First-principles data

Task: estimate the WC result for Ga3PSb2 (Imm2) (-3.6% biaxial strain in the (010) plane, other dimensions held).
Answer: computed band gap Eg 0.23 eV

Task: estimate the PBEsol result for Pt2Ir2SiGe3 (Pm).
Answer: DOS within ~0.2 eV of EF 0.152 states/eV per atom

Q: What does optB88-vdW give for C5GeSi6 (No. 156)?
A: The volume per atom is 12.7 Å^3/atom.

Q: What does rSCAN give for GeSi (No. 51)?
A: The volume per atom is 21.4 Å^3/atom.